Computed values

r2SCAN+rVV10 gives MgSc$_2$Pd$_3$ [P4/mmm, no. 123] a computed energy gap of 0.00 eV.